Simulation summary

According to r2SCAN+U+rVV10 shifted to the HSE06 gap, (NH4)2Co(H2P2O7)2·2H2O (space group P-1) has a refractive index at 589 nm (at 38° from a) of 1.54, a refractive index at 589 nm (at 42° from b) of 1.55 and a refractive index at 589 nm (at 18° from c) of 1.58.
According to r2SCAN shifted to the HSE06 gap, tetragonal Br1 F2 K2 Na1 (space group P4/mmm, no. 123) has a refractive index at long wavelengths of 1.53, an electronic permittivity of 2.33, a refractive index at 589 nm of 1.54, a birefringence at long wavelengths of 0.004, a birefringence at 589 nm of 0.003 and a Abbe number of 47.